Q: What does DD-RSH-CAM give for O vacancy in MoO3 (P63/m) (site 6h at 0.01 0.28 0.25)?
A: The (2+/1+) CTL above the VBM is 2.97 eV, the (2+/1+) CTL below the CBM is 3.06 eV, the (1+/0) CTL above the VBM is 4.69 eV and the (1+/0) CTL below the CBM is 1.34 eV.

Task: estimate the HSE06 hybrid DFT result for a lutetium antisite on the sodium site in Na2LuMoO8P (Ibca).
Answer: (2+/1+) CTL above the VBM 4.23 eV, (2+/1+) CTL below the CBM 1.48 eV, (1+/0) CTL above the VBM 4.78 eV and (1+/0) CTL below the CBM 0.93 eV

Task: estimate the r2SCAN with HSE06 band edges result for a silicon dopant on an oxygen site in cubic Y2O3 (Ia-3).
Answer: (4+/3+) CTL above the VBM 3.25 eV, (4+/3+) CTL below the CBM 2.40 eV, (0/2−) CTL above the VBM 4.81 eV and (0/2−) CTL below the CBM 0.85 eV

Q: What does HSE06 hybrid DFT give for a magnesium dopant on a hafnium site complexed with a tungsten dopant on a hafnium site in ZrHfO4 (Pc) (ordered arrangement of the alloy atoms) (remark: some electrons of Mg_Hf–W_Hf(-5) may be the host's own; Mg_Hf–W_Hf(-5) may not be converged)?
A: The (3−/5−) CTL above the VBM is 5.28 eV and the (3−/5−) CTL below the CBM is 0.30 eV.

Q: What does HSE06 hybrid DFT give for Mg on In's site in CuInSiS4 (I-4) (remark: further charges may be stable)?
A: The (0/1−) CTL above the VBM is 0.41 eV and the (0/1−) CTL below the CBM is 2.30 eV.

Q: What does HSE06 hybrid DFT give for a boron dopant on a silicon site complexed with a hafnium dopant on a silicon site in alpha-quartz SiO2 (P3221)?
A: The (0/1−) CTL above the VBM is 2.06 eV and the (0/1−) CTL below the CBM is 5.72 eV.

Task: estimate the r2SCAN+rVV10 with HSE06 band edges result for a tellurium dopant on an iodine site in BiSr4I5 (C2/m) (Wyckoff site 4i, x = 0.33, y = 0, z = 0.15) (remark: further charges may be stable).
Answer: (0/1−) CTL above the VBM 0.47 eV and (0/1−) CTL below the CBM 1.51 eV

Task: estimate the DD-RSH-CAM result for a phosphorus dopant on a nitrogen site in pyrite-type SiN2.
Answer: (2+/1+) CTL above the VBM 0.38 eV, (2+/1+) CTL below the CBM 6.92 eV, (1+/0) CTL above the VBM 0.89 eV and (1+/0) CTL below the CBM 6.41 eV